Crystal; Symmetry; System; Functional; Remark; Impurity–vacancy binding energy (positive if attractive) [eV]
TaN; P-6m2, hexagonal; vacancy-mediated migration of zinc, substitutional on the N site, paired with V_N; PBEsol on r2SCAN geometries; "not checked against measurements; may not be converged with the cell's size"; 0.81
TiB2; P6/mmm, hexagonal; vacancy-mediated migration of rhodium, substitutional on the Ti site, paired with V_Ti; r2SCAN meta-GGA; "not checked against measurements; may not be converged with the cell's size"; 0.61